Simulation summary

CdCl3 (space group C2, no. 5) by HSE06 (remark: doubtful) → hole mass (harmonic mean over directions) 3.798 m_e
H3LiO2 (space group C2/m, no. 12) by r²SCAN+D4 → hole mass (harmonic mean over directions) 3.341 m_e